{"formula": "Cs2Ag2PaSe4", "sg": "C2/m", "xc": "r²SCAN+rVV10", "average electron effective mass [mₑ]": 4.80}
{"formula": "palladium diarsenide (PdAs2)", "sg": "C2/c", "xc": "DFT-r2SCAN", "average electron effective mass [mₑ]": 0.21}
{"formula": "MoO3", "sg": "Pc", "xc": "DFT-r2SCAN", "average electron effective mass [mₑ]": 1.30}
{"formula": "MgI2·8H2O", "sg": "Cmce", "xc": "r²SCAN+rVV10", "average electron effective mass [mₑ]": 0.41}
{"formula": "C2H4CdN8O2", "sg": "P-1", "xc": "r²SCAN+rVV10", "average electron effective mass [mₑ]": 6.70}
{"formula": "VCrAl", "sg": "I4mm", "xc": "DFT-r2SCAN", "average electron effective mass [mₑ]": 0.68}
{"formula": "C40H32N2O2", "sg": "C2", "xc": "r²SCAN+rVV10", "average electron effective mass [mₑ]": 8.30}
{"formula": "HgCdCl2", "sg": "R-3m", "xc": "r²SCAN+rVV10", "average electron effective mass [mₑ]": 0.35}